Computed values

[hybrid DFT (HSE06)] monoclinic HfO2 (P21/c, #14), V_{O}–Nb_{Hf} center, charge +2, spin 1/2, on the O site with 3 Hf at a mean 2.08 Å, about C1 symmetry, nucleus: Hf with 6 O at 2.02 to 2.21 Å, 3.47 Å from the atom with the most spin: atomic spin population (Voronoi partitioning) = 0.105 electrons, integrated s spin density inside the atomic PAW sphere = 0.001 electrons, site-projected net spin of p character (PAW sphere) = 0.003 electrons, d-orbital spin population in the atom's PAW sphere = 0.046 electrons
[r2SCAN ΔSCF on r2SCAN+rVV10 geometries] In0.5Ga0.5As(110) (clean surface), C atom (bonded to 3 H and C) of intact adsorbed EtSH, coverage 0.69 per nm² (remark: its lab check passed, but had no case like this; the alloy is an ordered stand-in): C 1s core-level binding energy (CLBE, from the surface's pre-adsorption vacuum level, aligned to one measured peak) = 290.21 eV
[hybrid DFT (HSE06)] theta-Al2O3 (C2/m, #12), V_{Al}–Hf_{Al} center, charge -1, spin 1/2, on the Al site with 4 O at a mean 1.77 Å and the Al site with 6 O at a mean 1.93 Å, about Cs symmetry, nucleus: Al with 6 O at 1.84 to 1.97 Å, part of the defect, 3.48 Å from the atom with the most spin: aluminum-27 nuclear quadrupole coupling eQV_zz/h = 3.84 MHz, EFG asymmetry parameter η = 0.69, atomic spin population (Voronoi partitioning) = 0.000 electrons
[DFT (r2SCAN)] (0001)-oriented beta-Si3N4 with 6.0 OH plus 6.0 NH per nm² of surface, recoil ejection of H from the surface, kick along the outward normal to the H atom, which has 1 H-N bond to the surface and lies 0.69 Å below the highest atom, 1.50 nm² cell at 0 K (remark: on a coarse k-mesh that may miss the band edges): calculated pre-recoil slab bandgap = 5.01 eV
[r2SCAN ΔSCF on r2SCAN+rVV10 geometries] amorphous SiO2 with 4.1 OH per nm², surface O atom (bonded to H and Si, and to Zn of the adsorbate; donating an H bond to O; 1.2 Å below the adsorbate-free surface's top heavy atom) beside the adsorbed product of the step O-H* + O-ZnMe* → (O)2Zn* + CH4 (earlier: ZnMe2 binds at O-H and loses Me as CH4), coverage 0.69 per nm² (remark: its lab check passed, but had no case like this; one small patch, and a learned potential made the glass; the surface is metastable, as it has a lower form; the product may have lower forms): O 1s core-level binding energy (CLBE, from the surface's pre-adsorption vacuum level, aligned to one measured peak) = 538.63 eV, binding energy offset of the oxygen 1s photoemission peak from the substrate's own peak = 0.43 eV, O 1s BE shift from the substrate line (initial-state part only) = 0.28 eV, final-state contribution to the O 1s core-level shift relative to the substrate peak = 0.15 eV
[optB88-vdW//rev-vdW-DF2] SiH2CH3 adsorbed on Si-terminated IrSi(011) (axes b < a < c) precovered with 2.5 CH2CHCH2 per nm², 1.57 nm² cell (remark: the same calculation in rev-vdW-DF2 missed its lab check on clean surfaces): reaction energy to form it from the gases CH4, SiH4 and H2 = -1.33 eV, adsorption energy relative to that on the clean surface (positive = destabilized) = -0.13 eV
[RPBE-D3//r2SCAN+rVV10] Si2H6 adsorbed on Ge(100)-(2×1), with one OH and one H on each dimer, and every OH on the same side of the row, coverage 0.78 per nm², intact (remark: not checked against measurements; at best metastable, as a reacted form is lower in r2SCAN+rVV10): electronic adsorption energy ΔE_ads, exothermic negative = -0.35 eV
[TASK on r2SCAN geometries] Mn-doped ZnO (P63mc, 2.78% of Zn sites substituted, 1.2×10²¹ cm⁻³), periodic array of neutral dopants, at the undoped r2SCAN lattice, no spin-orbit coupling (remark: not checked against measurements): cell volume times rms matrix element of the dopant potential between conduction states separated by 0.60 Å⁻¹ and lying 1.05 eV from the band edge = 30 eV Å³
[LAK on r2SCAN geometries] amorphous multicomponent oxide with In, Ga and Zn cations in a mole ratio of 5:1:6, O atom (bonded to 1 In, 1 Ga and 1 Zn; 2.91 Å from the defect) at an O vacancy holding one H (charge -1; as H on metal; the missing O was bonded to 4 Zn; nearest metals Zn at 1.8 Å, Zn at 1.9 Å, Zn at 2.1 Å, Zn at 2.1 Å and Ga at 3.5 Å) (remark: such values missed their lab check; a learned potential made the glass; it may ionize in a larger cell; metals trap two of the electrons, and in HSE06 such forms are almost never as stable as charge +1): C_Q(¹⁷O) = 5.16 MHz
[LAK on r2SCAN geometries] amorphous Ga-Zn oxide (Ga:Zn = 1:2), Zn atom (bonded to 4 O; 3.24 Å from the defect) at an O vacancy holding two H (charge 0; as two H on metals; the missing O was bonded to 1 Ga and 3 Zn; nearest metals Ga at 1.8 Å, Zn at 2.1 Å, Zn at 2.2 Å, Zn at 3.1 Å and Zn at 3.2 Å) (remark: such values missed their lab check; a learned potential made the glass; includes a lasting rearrangement of the glass): ⁶⁷Zn quadrupole coupling C_Q (eQV_zz/h) = 38.5 MHz
[DFT (r2SCAN)] zinc-blende AlAs (F-43m), vacancy of As next to interstitial H, charge 0, atom: As with 4 Al at 2.47 to 2.53 Å, 3.8 Å from the defect (remark: the vacancy's electrons may be shared out unevenly): ground-state Bader charge of As = -1.95 e, change in As Bader charge relative to the perfect crystal = 0.04 e
[rev-vdW-DF2] reaction Ni(CH2CHCH2)(Cp)* + O* → Ni(CH2CHCH2)* + cyclo[CH(O)CHCHCHCH]* on Ni(111) (remark: this method puts whole depositions too far uphill): reaction energy at infinite separation of the adsorbed species = -0.42 eV